Simulation summary

r²SCAN+rVV10 predicts that a surface Ta atom (bonded to 10 Ta, and to N of the adsorbate; 0.2 Å above the adsorbate-free surface's top heavy atom; one of 2 alike) beside intact adsorbed HfCp(NMe2)3 on bare Ta(110) (coverage 0.81 per nm²) (remark: partly dissociated, with a bond stretched by over 18%) has a length of the shortest tantalum–tantalum bond of 2.84 Å, a maximum Ta–Ta bond length of 3.37 Å and a substrate–adsorbate bond distance d(Ta–N) of 2.36 Å.